First-principles data

Ge2Si10H3, sheet | sX-LDA | IP: 4.80 eV
copper indium disulfide(100) in Pnma, #62, d_slab = 6.4 Å | r2SCAN | IP: 5.94 eV; vs experimental value: CuInS2 (I-42d): ionisation energy = 5.05 eV
KGeF₂Cl(010) in P2₁/m, #11, d_slab = 11.7 Å | HISS | IP: 7.14 eV
GaAlNSb(010) in Cc, #9, d_slab = 11.2 Å | r2SCAN | IP: 4.65 eV
In₂GaTeSe₂ in Cm, #8, freestanding sheet, 1L | HSE06+D3 (remark: doubtful) | IP: 5.98 eV
LaAuS2 in R-3m, (10-10) surface, 7.7 Å film | PBEsol+D3(BJ) | IP: 4.30 eV
Ca2MnI6, Te substituting for I in a sheet, 1 in 24 | HSEsol | IP: 6.60 eV
La5P4As in Immm, (100) surface, 8.5 Å film | r²SCAN+SOC | IP: 3.47 eV
MgZnS₂(100) in Pnma, #62, d_slab = 9.4 Å | LDA | IP: 5.90 eV
Y₂GeCl₂ in R3̄m, #166, freestanding sheet, 1L | vdW-DF | IP: 4.24 eV
MgAg₂SiSSe₃(010) in Cm, #8, d_slab = 16.2 Å | PBEsol | IP: 5.77 eV
gamma-tellurium(IV) oxide(100), d_slab = 4.3 Å | r2SCAN | IP: 6.27 eV
Sn₂GeSi(001) in P2₁/m, #11, 7.0 Å slab, dangling bonds saturated with H | r²SCAN+rVV10 | IP: 4.78 eV
Hg₂SiTe₄(101) in I4̄2m, #121, d_slab = 11.1 Å | PBEsol | IP: 5.15 eV
calcium fluorotitanate(001) in Fm3̄m, #225, d_slab = 4.1 Å | LDA | IP: 8.93 eV
HfSeHBr in R3m, sheet, 2 layers | BEEF-vdW (remark: doubtful) | IP: 6.40 eV